Computed values

We ran LAK on r2SCAN geometries on a Zn atom (bonded to 5 O; 2.75 Å from the defect) at an O vacancy holding one H (charge +1; as H on metal; the missing O was bonded to 3 In and 1 Zn; nearest metals Zn at 1.9 Å, In at 2.2 Å, In at 2.6 Å, In at 2.7 Å and Zn at 2.7 Å) in amorphous In-Zn oxide (In:Zn = 1:1) (remark: such values missed their lab check; a learned potential made the glass) and found that its ⁶⁷Zn C_Q is -16.6 MHz.
When a Zn atom (bonded to 4 O; 3.19 Å from the defect) at an O vacancy (charge +2; the missing O was bonded to 1 In, 1 Ga and 1 Zn; nearest metals Zn at 2.3 Å, In at 2.6 Å, Ga at 2.7 Å, Zn at 3.2 Å and In at 3.4 Å) in InGaZnO<sub>4</sub> (amorphous) is calculated with LAK on r2SCAN geometries (remark: such values missed their lab check; a learned potential made the glass; the sign means little, as η is near 1), the ⁶⁷Zn C_Q is 23.8 MHz.
We ran LAK on r2SCAN geometries on a Zn atom (bonded to 4 O at 1.97 to 2.05 Å) in amorphous indium gallium zinc oxide with an atomic ratio of In:Ga:Zn = 4:1:1 (defect-free, melt-quenched sample 4) (remark: such values missed their lab check; a learned potential made the glass) and found that its ⁶⁷Zn C_Q is -15.7 MHz.
When a Zn atom (bonded to 5 O at 1.93 to 2.41 Å) in In-Zn-O in the amorphous phase (In:Zn at. ratio 5:1) (defect-free, melt-quenched sample 1) is calculated with r2SCAN meta-GGA (remark: such values missed their lab check; a learned potential made the glass), the ⁶⁷Zn C_Q is 30.6 MHz and the electric-field-gradient (EFG) asymmetry η is 0.82.
When a Zn atom (bonded to 4 O; to 5 O without the defect; 3.29 Å from the defect) at an O vacancy holding two H (charge 0; as two H on metals; the missing O was bonded to 1 In, 2 Ga and 1 Zn; nearest metals Zn at 1.9 Å, Ga at 2.0 Å, In at 2.2 Å, Ga at 3.0 Å and Ga at 3.2 Å) in amorphous indium gallium zinc oxide with an atomic ratio of In:Ga:Zn = 1:2:1 is calculated with HSE06 on r2SCAN geometries (remark: such values missed their lab check; a learned potential made the glass; includes a lasting rearrangement of the glass; the sign means little, as η is near 1), the ⁶⁷Zn C_Q is 20.6 MHz.
We ran HSE06 on r2SCAN geometries on a Zn atom (neighbours O at 1.93, 1.93 and 2.01 Å; H at 1.78 Å; nearest metal Zn at 2.71 Å; 1.78 Å from the defect) at an O vacancy holding one H (charge +1; as H on metal; the missing O was bonded to 4 Zn; nearest metals Zn at 1.8 Å, Zn at 1.9 Å, Zn at 1.9 Å, Zn at 2.7 Å and Ga at 3.8 Å) in Ga-Zn-O in the amorphous phase (Ga:Zn at. ratio 1:5) (remark: such values missed their lab check; a learned potential made the glass) and found that its ⁶⁷Zn C_Q is -15.4 MHz and its electric-field-gradient (EFG) asymmetry η is 0.38.
We ran LAK on r2SCAN geometries on a Zn atom (bonded to 4 O at 1.91 to 2.05 Å) in amorphous indium gallium zinc oxide with an atomic ratio of In:Ga:Zn = 3:1:2 (defect-free, melt-quenched sample 7) (remark: such values missed their lab check; a learned potential made the glass) and found that its ⁶⁷Zn C_Q is 33.2 MHz.
We ran HSE06 on r2SCAN geometries on a Zn atom (bonded to 4 O; 3.31 Å from the defect) at interstitial H (charge -1; as H on metal; nearest metals Zn at 1.8 Å, In at 1.9 Å, Ga at 2.7 Å, In at 3.2 Å and Ga at 3.2 Å) in amorphous In-Ga-Zn oxide (In:Ga:Zn = 1:3:2) (remark: such values missed their lab check; a learned potential made the glass; usually not the lowest form at this charge) and found that its ⁶⁷Zn C_Q is 24.5 MHz.
When a Zn atom (bonded to 4 O; 2.50 Å from the defect) at an O vacancy holding two H (charge +2; as one H on metal and a hydroxyl; the missing O was bonded to 1 In and 3 Zn; nearest metals Zn at 1.9 Å, Zn at 2.2 Å, In at 2.3 Å, Zn at 2.8 Å and Zn at 3.1 Å) in In-Zn-O in the amorphous phase (In:Zn at. ratio 1:5) is calculated with r2SCAN meta-GGA (remark: such values missed their lab check; a learned potential made the glass), the ⁶⁷Zn C_Q is -20.9 MHz and the electric-field-gradient (EFG) asymmetry η is 0.84.
When a Zn atom (bonded to 4 O; 3.47 Å from the defect) at an O vacancy holding one H (charge +1; as H on metal; the missing O was bonded to 2 In and 1 Zn; nearest metals Zn at 1.8 Å, In at 2.0 Å, In at 2.3 Å, In at 3.3 Å and Zn at 3.5 Å) in amorphous In-Ga-Zn oxide (In:Ga:Zn = 2:1:3) is calculated with HSE06 on r2SCAN geometries (remark: such values missed their lab check; a learned potential made the glass), the ⁶⁷Zn C_Q is -15.7 MHz.
When a Zn atom (bonded to 4 O; 3.18 Å from the defect) at interstitial H (charge -1; as H on metal; nearest metals Zn at 1.9 Å, In at 2.0 Å, In at 2.2 Å, Zn at 3.2 Å and Ga at 3.3 Å) in amorphous indium gallium zinc oxide with an atomic ratio of In:Ga:Zn = 5:1:6 is calculated with HSE06 on r2SCAN geometries (remark: such values missed their lab check; a learned potential made the glass; usually not the lowest form at this charge), the ⁶⁷Zn C_Q is -27.3 MHz.
We ran r2SCAN with semicore states on a Zn atom (bonded to 4 O at 1.95 to 2.06 Å) in amorphous indium gallium zinc oxide with an atomic ratio of In:Ga:Zn = 1:1:2 (defect-free, melt-quenched sample 4) (remark: such values missed their lab check; a learned potential made the glass) and found that its ⁶⁷Zn C_Q is -13.1 MHz.